When aluminum on gallium's site with extra fluorine near the interface of amorphous SiO$_{2}$ on amorphous InGaZnO$_{4}$, model 2 (distance from interface 1 into the amorphous InGaZnO$_{4}$: 6.4 Å) is calculated with HSE06 hybrid DFT (remark: one site in one model; a metastable level; includes a wider rearrangement of the stack; its depth differs with its charge; this method missed its lab check), the ε(+2/+1) − E$_{VBM}$, a-InGaZnO$_{4}$ is 1.37 eV.

We ran TASK on interstitial oxygen near the interface between amorphous HfO$_{2}$ and the underlying amorphous InGaZnO$_{4}$ (0.5 Å into the amorphous HfO2 from interface 1, bonded to 1 O + 1 Zn at charge +2, bonded to 1 Hf + 1 In + 1 Zn at charge -2) (remark: one site in one model; a metastable level in HSE06; the glass itself may hold the carrier; its depth differs with its charge; the same calculation in HSE06 missed its lab check) and found that its ε(0/-1) − E$_{VBM}$, a-InGaZnO$_{4}$ is 1.54 eV.

When an O vacancy with 2 of its neighboring O swapped for 2 N, near the a-Al$_{2}$O$_{3}$/a-InGaZnO$_{4}$ interface (distance from interface 1 into the amorphous Al$_{2}$O$_{3}$: 0.6 Å) is calculated with HISS (remark: one site in one model; a metastable level in HSE06; a nearby site is lower; a lower state of another sort isn't counted; the defect moves or rebonds away from this site; includes a wider rearrangement of the stack; the same calculation in HSE06 missed its lab check), the ε(+4/+3) − E$_{VBM}$, a-InGaZnO$_{4}$ is 2.53 eV.